First-principles data

r2SCAN+rVV10 run on NaCaLuH₆ (P6̄, #174), (112̄0) in-plane biaxial strain of +1.6% (remark: doubtful) finished: hole effective mass (harmonic mean over directions) = 1.287 m_e
HSE06+D3 run on ZrS₃ (P2₁/m, #11), [001]–[010] shear strain: +6.75% finished: calculated E_gap = 1.94 eV [experimental value: unstrained ZrS3 (monoclinic, P21/m): optical gap 2.17 eV (single crystal, optical transmission)]